Calculated properties

SnHgNAs (#160), in the unit cell of CdSnNAs
functional: PBEsol
mean distance to the nearest neighbour: 2.330 Å
mean distance from the Hg site to its first shell of neighbours: 2.258 Å

indium oxychloride, two-dimensional (2D) nanosheet, biaxial strain ε_∥ = +2.4%
functional: PBE
mean distance to the nearest neighbour: 2.332 Å
height between the outermost atoms: 5.562 Å
shortest distance from O to its first shell of neighbours: 2.211 Å
longest distance from O to its first shell of neighbours: 2.266 Å

AlIn2As3 (#156), in the unit cell of In2AlSb3
functional: PBEsol
mean distance to the nearest neighbour: 2.722 Å
mean distance from the As site to its 4 nearest neighbours: 2.771 Å

rock-salt SnTe (Fm-3m), +2.25% biaxial strain in the (0001) plane, other dimensions held
functional: PBEsol
mean distance to the nearest neighbour: 3.177 Å
shortest distance from Te to its first shell of neighbours: 3.177 Å
longest distance from Te to its first shell of neighbours: 3.206 Å

tetragonal tungsten disilicide (#139), +2% biaxial strain parallel to (001), zero out-of-plane strain
functional: PBE
mean distance to the nearest neighbour: 2.608 Å
shortest distance from W to its first shell of neighbours: 2.636 Å
longest distance from W to its first shell of neighbours: 2.665 Å

ScH2F (#123), in the unit cell of InH2F
functional: PBE
mean distance to the nearest neighbour: 1.967 Å
mean distance from the Sc site to its 4 nearest neighbours: 1.897 Å

Sc3C2Br (#164), in the unit cell of Sc3C2Cl
functional: r2SCAN
mean distance to the nearest neighbour: 2.352 Å
mean distance from the Br site to its 6 nearest neighbours: 2.878 Å

manganese(II) chloride (#12), +2.4% biaxial strain parallel to (001), zero out-of-plane strain
functional: rev-vdW-DF2
mean distance to the nearest neighbour: 2.545 Å
shortest distance from Cl to its first shell of neighbours: 2.545 Å
longest distance from Cl to its first shell of neighbours: 2.552 Å

cubic strontium titanate, -3.6% biaxial strain parallel to (110), zero out-of-plane strain
functional: PBE
mean distance to the nearest neighbour: 2.071 Å
shortest distance from Sr to its first shell of neighbours: 2.687 Å
longest distance from Sr to its first shell of neighbours: 2.787 Å

FeMg3B8 (#65), +1.5% biaxial strain parallel to (001), zero out-of-plane strain
functional: PBE
mean distance to the nearest neighbour: 1.973 Å
shortest distance from B to its first shell of neighbours: 1.724 Å
longest distance from B to its first shell of neighbours: 1.811 Å

thorium monosilicide (#194), +3% axial strain along [0001] at fixed cross-section
functional: PBEsol
mean distance to the nearest neighbour: 2.903 Å
shortest distance from Th to its first shell of neighbours: 2.903 Å
longest distance from Th to its first shell of neighbours: 3.062 Å

tantalum tetratelluride (#124), -3.6% biaxial strain parallel to (001), zero out-of-plane strain
functional: PBEsol
mean distance to the nearest neighbour: 2.840 Å
shortest distance from Te to its first shell of neighbours: 2.840 Å
longest distance from Te to its first shell of neighbours: 3.224 Å

Bi2SeTe2, two-dimensional (2D) nanosheet
functional: PBE
mean distance to the nearest neighbour: 3.078 Å
height between the outermost atoms: 7.278 Å
lattice constant a: 4.340 Å
mean distance from the Bi site to its 6 nearest neighbours: 3.097 Å

Hf2S3O (#4), -2.4% biaxial strain parallel to (100), zero out-of-plane strain
functional: PBE
mean distance to the nearest neighbour: 2.280 Å
shortest distance from O to its first shell of neighbours: 2.084 Å
longest distance from O to its first shell of neighbours: 2.102 Å

Ni6PtFe (#25), +1.5% biaxial strain parallel to (001), zero out-of-plane strain
functional: PBEsol
mean distance to the nearest neighbour: 2.496 Å
shortest distance from Fe to its first shell of neighbours: 2.489 Å
longest distance from Fe to its first shell of neighbours: 2.555 Å

TaHfZr2Ge4 (#47), +1% biaxial strain parallel to (010), zero out-of-plane strain
functional: PBE
mean distance to the nearest neighbour: 2.753 Å
shortest distance from Zr to its first shell of neighbours: 2.753 Å
longest distance from Zr to its first shell of neighbours: 2.772 Å